Cd3Hg3SeTe5 (P1), neutral Cd vacancy (site 3 of 3), 24-atom cell by r2SCAN → average outward displacement of the defect's nearest neighbors -0.245 Å, maximum change in position of a host atom 0.331 Å
TeAsI (P21/m), sheet, 1 layer by rMS-RPBEl → electron affinity (EA) 4.09 eV
delafossite PtCoO2, Ag_Pt, 1 in 7 by WC (remark: doubtful: it includes the strain energy of another functional's geometry) → substitution energy E_sub 0.80 eV
TiPt, (110) film, about 8 Å thick, with Pd for the outermost Pt by r2SCAN → density of electronic states g(E) within roughly 0.2 eV on either side of the Fermi level 0.822 states/eV per atom